Simulation summary

Task: estimate the r2SCAN, for the best-conducting or the mean polarisation result for Chevrel-type NaMo₆S₈ (remark: above a zero of ε1 at 0.89 eV that is too damped to count).
Answer: energy of the lowest plasmon for the best-conducting or the mean polarisation 22.24 eV

Task: estimate the r2SCAN+rVV10, for the best-conducting or the mean polarisation result for Bi7 Na8 Pd1 Sb2 (P4/mmm).
Answer: energy of the lowest plasmon for the best-conducting or the mean polarisation 3.67 eV

Task: estimate the r2SCAN, for the best-conducting or the mean polarisation result for Pt3Ga5Si (P3m1) (remark: above a zero of ε1 at 2.71 eV that is too damped to count).
Answer: energy of the lowest plasmon for the best-conducting or the mean polarisation 16.31 eV

Task: estimate the PBEsol, for the best-conducting or the mean polarisation result for Bi1 Hg1 Tl1 (P3m1) (wavelength: 800, thickness: 10).
Answer: energy of the lowest plasmon for the best-conducting or the mean polarisation 9.96 eV

Q: What does r2SCAN, for the best-conducting or the mean polarisation give for As1 Pt1 Sr2 (Fm3̄m)?
A: The energy of the lowest plasmon for the best-conducting or the mean polarisation is 1.67 eV.

Task: estimate the r2SCAN, for the best-conducting or the mean polarisation result for K1 Nb2 O5 (I4₁/amd).
Answer: energy of the lowest plasmon for the best-conducting or the mean polarisation 1.55 eV

Q: What does r2SCAN, for the best-conducting or the mean polarisation give for Al2 Pt2 Sr1 (I4/mmm)?
A: The energy of the lowest plasmon for the best-conducting or the mean polarisation is 13.87 eV.

Task: estimate the r2SCAN, for the best-conducting or the mean polarisation result for P1 Ru1 Zr1 (Pnma).
Answer: energy of the lowest plasmon for the best-conducting or the mean polarisation 21.28 eV

Q: What does r2SCAN, for the best-conducting or the mean polarisation give for Sr2In5Al (P4/mmm)?
A: The energy of the lowest plasmon for the best-conducting or the mean polarisation is 11.63 eV.

Task: estimate the r2SCAN, for the best-conducting or the mean polarisation result for Cd2 Mg1 Sr1 (Fm3̄m).
Answer: energy of the lowest plasmon for the best-conducting or the mean polarisation 8.69 eV

Task: estimate the r2SCAN, for the best-conducting or the mean polarisation result for Au1 Li1 Sn1 (F4̄3m).
Answer: energy of the lowest plasmon for the best-conducting or the mean polarisation 3.31 eV

Q: What does r2SCAN, for the best-conducting or the mean polarisation give for In3 Si1 Te1 Zr1 (P4/nmm)?
A: The energy of the lowest plasmon for the best-conducting or the mean polarisation is 14.04 eV.

Q: What does r2SCAN, for the best-conducting or the mean polarisation give for Ba2 Ga1 Ge3 (P6̄m2)?
A: The energy of the lowest plasmon for the best-conducting or the mean polarisation is 11.50 eV.

Q: What does r2SCAN, for the best-conducting or the mean polarisation give for Bi1 Br1 I1 K1 Sr1 (P4/nmm)?
A: The energy of the lowest plasmon for the best-conducting or the mean polarisation is 2.32 eV.

Task: estimate the PBEsol, for the best-conducting or the mean polarisation result for ordered PdGa₀.₅Al₀.₅ (Fm3̄m) (wavelength: 633, thickness: 10) (remark: above a zero of ε1 at 2.22 eV that is too damped to count).
Answer: energy of the lowest plasmon for the best-conducting or the mean polarisation 18.18 eV

Task: estimate the r2SCAN, for the best-conducting or the mean polarisation result for Ge1 Ni2 Sr1 (Cmcm) (remark: above a zero of ε1 at 4.54 eV that is too damped to count).
Answer: energy of the lowest plasmon for the best-conducting or the mean polarisation 12.18 eV